{"compound": "Al1 Ga1 N2", "space_group": "No. 122", "method": "r²SCAN", "strongest IR peak position [1/cm]": 634, "intensity of the strongest IR band [km/mol]": 1025, "sum of infrared (IR) band intensities [km/mol]": 3809, "maximum polar-mode LO frequency ωLO [1/cm]": 844}